Computed values

Ba2AgCu in R3m / DFT (PBEsol) / electronic density of states near the Fermi level (within about 0.4 eV) 0.761 states/eV per atom